{"compound": "surface reaction CH2C(O)CHCHCHC(ads) + O(ads) → CH2C(O)CCHCHC(ads) + OH(ads) on Pt(111)", "method": "RPBE//rev-vdW-DF2", "transition-state energy relative to the separately adsorbed reactants [eV]": 0.87}
{"compound": "SiH2I2* → SiH2I* + I* on Cl-precovered, Si-terminated TaSi2(10-12) (9.2 Cl/nm²)", "system": "1.53 nm² cell", "method": "optB88-vdW//rev-vdW-DF2", "remark": "the same calculation in rev-vdW-DF2 missed its lab check on clean surfaces' barriers; the layer has a lower arrangement that the search missed; the barrier may be too high, as the path starts above the reactants' lowest state; the surface itself rearranges; counts from the reactant's rearranged layer; the top may be too high, as its layer is in a higher form than the reactant's; may include a further rebuilding of the surface; the layer is metastable; DFT didn't follow the whole path; it binds differently on the clean surface", "transition-state energy relative to that on the clean surface, both referenced to the gas phase [eV]": 2.90}
{"compound": "amorphous Ga-Zn-O with Ga:Zn = 1:5", "system": "Zn atom (neighbours O at 1.93, 1.96 and 1.98 Å; H at 1.76 Å; nearest metal Ga at 2.97 Å; 1.76 Å from the defect) at an O vacancy holding one H (charge 0; as H on metal; the missing O was bonded to 2 Ga and 1 Zn; nearest metals Ga at 1.8 Å, Ga at 1.8 Å, Zn at 1.9 Å, Zn at 3.3 Å and Zn at 3.4 Å)", "method": "LAK on r2SCAN geometries", "remark": "not checked against measurements; a learned potential made the glass; it may ionize in a larger cell; the isotropic part lacks core polarization; this form is never the stable one in HSE06", "contact hyperfine coupling to the Zn-67 nucleus [MHz]": -10.2, "principal value of A(⁶⁷Zn) with the smallest magnitude [MHz]": -7.4, "⁶⁷Zn hyperfine tensor eigenvalue of second-largest magnitude [MHz]": -10.5, "⁶⁷Zn hyperfine tensor eigenvalue of greatest magnitude [MHz]": -12.8}
{"compound": "α-Ga2O3 (R-3c) with Al on 6.25% of the Ga sites (2.6×10²¹ cm⁻³)", "system": "periodic array of neutral dopants, at the undoped r2SCAN lattice, no spin-orbit coupling", "method": "LAK on r2SCAN geometries", "remark": "the same calculation in HSE06 missed its lab check", "computed change in the gap between the host-like VBM and CBM on doping [eV]": 0.059}
{"compound": "vacuum-separated ZrO2 (101) slab containing 6 cation planes and constructed from the tetragonal structure (space group P42/nmc)", "system": "indexed on a 3.6 × 3.6 × 5.2 Å cell, bare, doped with 2 Ga for Zr and 1 O vacancy per 45 Å² cell, dopants in the outermost cation layer", "method": "r2SCAN on r2SCAN+rVV10 geometries", "remark": "not checked against measurements", "solution energy per gallium atom from β-Ga2O3, releasing monoclinic ZrO2 [eV per Ga]": 0.322, "dopant-induced shift in the vacuum-level step ΔE_vac (dopant side minus far side) [eV]": 0.14}
{"compound": "Pd2Si", "space_group": "P-62m, No. 189", "system": "Fe2P-type structure, in tension along [0001], other stresses relaxed", "method": "PBEsol", "remark": "past the first instability in r2SCAN", "true tensile stress at 27.5% strain [GPa]": 23.0, "true tensile stress at 30% strain [GPa]": 24.1, "true tensile stress at 32.5% strain [GPa]": 25.0, "true tensile stress at 35% strain [GPa]": 25.7, "true tensile stress at 37.5% strain [GPa]": 26.3, "true tensile stress at 40% strain [GPa]": 26.6}
{"compound": "cubic diamond (C)", "system": "substitutional Zn atom, net spin 2 μB at charge 0 and 1 μB at charge -1", "method": "r2SCAN", "remark": "the spin is unsure; such energies were too low in their lab check", "vertical transition energy for radiative electron capture, initial charge state 0 [eV]": 2.69, "vertical optical ionization energy, electron to the conduction band, initial charge state -1 [eV]": 2.93, "vertical emission energy for radiative capture of a hole by the defect in charge state -1 [eV]": 1.42, "vertical optical ionization energy, hole to the valence band, initial charge state 0 [eV]": 1.66}
{"compound": "bilayer of a-HfO2 on top of a-In3GaZn2O8", "system": "In atom (bonded to 4 O at 2.06 to 2.35 Å and 1 In at 2.82 Å; 2.0 Å from the defect's centre; 3.8 Å into the amorphous In3GaZn2O8 from the interface) at an O vacancy (charge 0; 4.0 Å into the amorphous In3GaZn2O8 from the interface) in a stack", "method": "r2SCAN ΔSCF on HSE06 geometries", "remark": "atoms' shifts narrowly missed their lab check; one small model of the interface; includes a wider rearrangement of the stack; atoms move off their sites; the defect has rebonded away from its first site", "EB − ⟨EB⟩ for In 3d (average taken inside the amorphous In3GaZn2O8 without the defect) [eV]": -0.10}
{"compound": "bare Ge(100), with buckled dimers (p(2×2))", "system": "band of the Mo-Ge stretch of Ge bonded to three Ge and Mo (mixed with the motion of the slab's own bonds; one mode per cell) at the reacting site after the step MoO2Cl* → MoO2* + Cl* (earlier: MoO2Cl2 dissociates at its bond to Cl), 1.3 nm² cell", "method": "rev-vdW-DF2", "remark": "the product may have lower forms", "average length of the bonds undergoing the stretching vibration [Å]": 2.447}
{"compound": "c-BN", "system": "N self-interstitial, charge 0, D2 but nearly D2d symmetry, local vibrational mode: the 2nd highest of 2", "method": "r2SCAN", "remark": "may lie within the host's longitudinal optical band", "harmonic frequency ω [cm^-1]": 1372, "harmonic wavenumber after ¹⁴N → ¹⁵N isotopic substitution at the defect N atom [cm^-1]": 1353}
{"compound": "NbOI2-type monolayer NbOI2", "system": "at +4% strain along the halogen-bridged axis with the other axis held, relaxed from a polar start", "method": "PBEsol", "remark": "the same calculation in r2SCAN+rVV10 missed its lab check; it has no polar well", "metal polar displacement along the M–O chain axis [Å]": 0.024}
{"compound": "amorphous In-Ga-O with In:Ga = 1:2", "system": "O atom (bonded to 1 In and 3 Ga; 3.97 Å from the defect) at interstitial H (charge +1; as a hydroxyl; nearest metals Ga at 2.3 Å, Ga at 2.4 Å, In at 2.5 Å, Ga at 3.0 Å and In at 3.0 Å)", "method": "r2SCAN", "remark": "such values missed their lab check; a learned potential made the glass", "¹⁷O C_Q [MHz]": -1.37, "η (EFG)": 0.85}
{"compound": "the aqueous cleavage of the Sc-N bond of Sc(OH)F(H2O)-NHSc(OH)2(H2O) (a cluster model of ScN) by HF2⁻", "system": "3 further explicit waters, etchant at 1 mol/L, a path on which the metal first binds the new group", "method": "ωB97M-V/SMD//B3LYP-D4", "remark": "this method missed its lab check; the metal has fewer neighbors than in many solids, so may react far more easily than its film; the metal may hold too few waters; ωB97M-V's barriers on metals are below measured ones; forms with a further bridge, which can be much lower, were left out", "Gibbs free energy barrier at 25 °C (largest rise from the reactants or any preceding minimum) [kJ/mol]": 48.6, "log10 of the Eyring rate constant per bond (s⁻¹) at 25 °C and 1 M etchant": 4.3}
{"compound": "monoclinic O2Zr", "system": "pair made of a substitutional C impurity at the O site and a substitutional Al impurity at the Zr site, in its lowest form at each charge", "method": "HSE06", "remark": "not checked against measurements", "lowest eigenvalue of the elastic dipole tensor in charge state +1, with the Fermi level at the VBM (positive for lattice expansion) [eV]": -7.9, "elastic dipole P_mid (intermediate eigenvalue, positive for outward expansion of the crystal), charge +1, EF = VBM [eV]": -2.4, "most positive principal value of the elastic dipole tensor for charge state +1, Fermi level pinned at the VBM (positive for an expansive defect) [eV]": 8.1}
{"compound": "a-HfO2 with each replaced O exchanged for 2 Br, 0.8 per nm², starting from the bare surface", "system": "recoil ejection of HfBr from the surface, kick along the outward normal to the group HfBr as a whole with ligands that it shared with its neighbours, which has 5 Hf-O and 1 Br-Hf bonds to the surface and whose Hf lies 1.65 Å below the highest atom, 1.19 nm² cell at 0 K, one trajectory after a recoil of 20.77 eV", "method": "r2SCAN molecular dynamics", "remark": "a learned potential made the glass", "polar angle of the HfBrO2 flight direction upon escape from the surface [degrees]": 35, "in-plane centre-of-mass kinetic energy of the HfBrO2 group as it comes free [eV]": 0.86, "KE_rot + KE_vib of HfBrO2 as it clears the surface [eV]": 1.25, "instantaneous kinetic energy of the substrate atoms as the HfBrO2 breaks clear [eV]": 1.79, "maximum slab-atom displacement d_max as the HfBrO2 clears the surface [Å]": 0.95}
{"compound": "rutile O2Ti", "system": "missing Ti atom, net spin 1 μB at charge -1 and 0 μB at charge -2, in a metastable form at charge -2", "method": "DD-r2SCAN", "remark": "one charge is never the lowest (negative U); depends on the cell's size", "mass-weighted displacement ΔQ between charge states -1 and -2 [amu^½ Å]": 3.14, "ΔR_max between charge states -1 and -2 [Å]": 0.22}